DFT results

monoclinic ordered CaCu₂Se₁.₅S₀.₅ (Cm)
functional: r2SCAN-L
hole mass (harmonic mean over directions): 0.384 m_e

rhombohedral ordered AlAs₀.₇₅Sb₀.₂₅ (R3m)
functional: MS-B86bl
hole mass (harmonic mean over directions): 0.279 m_e

monoclinic HgPbS₂Sn₄Te₄ (Cm)
functional: N12
remark: doubtful
hole mass (harmonic mean over directions): 0.518 m_e

hexagonal Ba₂Br₆Sr (P-62m)
functional: LAK
hole mass (harmonic mean over directions): 1.121 m_e

rhombohedral ordered Mg₀.₂₅Cd₀.₅Zn₀.₂₅Te (R3m)
functional: AM05+U
hole mass (harmonic mean over directions): 0.229 m_e

orthorhombic Ga₂Se₂SrTe₂ (Cccm)
functional: r2SCAN+SOC
hole mass (harmonic mean over directions): 0.648 m_e

monoclinic Pt₃S₄SeTe (Cm)
functional: r2SCAN+rVV10
remark: doubtful: the gap is so narrow that the bands may be inverted
hole mass (harmonic mean over directions): 0.342 m_e

Cs2RbKCl2F2 (P2/m)
functional: optPBE-vdW
remark: doubtful
hole mass (harmonic mean over directions): 4.633 m_e

SrPdO3 (Cmcm)
functional: DFT-LDA
hole mass (harmonic mean over directions): 1.978 m_e

monoclinic ordered Ge₀.₅Sn₀.₅SSe (Cm)
functional: r2SCAN+D3(BJ)
hole mass (harmonic mean over directions): 0.546 m_e

triclinic CdIn₂SeTe₃ (P1)
functional: MS0
hole mass (harmonic mean over directions): 0.257 m_e

tetragonal Cd₂Cl₂F₄InTl (I4mm)
functional: r2SCAN+rVV10
hole mass (harmonic mean over directions): 0.824 m_e
shear modulus (Hill average): 12.23 GPa
Young's modulus (Hill average): 33.82 GPa
highest zone-centre vibration of the computed cell: 426.7 cm⁻¹
Poisson's ratio (Hill average): 0.383
longitudinal speed of sound in a polycrystal: 3.419 km/s